Calculated properties

Compound  Symmetry  Functional  Conduction-band effective mass [mₑ]
CuMnGaS₄  P4₁22  r2SCAN  2.60